Q: What does rev-vdW-DF2 give for the band of the torsion of OH bonded to Si (one mode per cell) at the reacting site before the step O-H* + O-Ru(EtCp)* → (O)2Ru* + EtCpH (earlier: Ru(EtCp)(dmpd) binds at O-H and loses dmpd as Hdmpd; dmpd = 2,4-dimethylpentadienyl) on OH-terminated amorphous SiO₂ (4.1 OH nm⁻²) (1.5 nm² supercell) (remark: such values missed their lab check in r2SCAN+rVV10; one small patch, and a learned potential made the glass)?
A: The harmonic frequency is 928 cm^-1.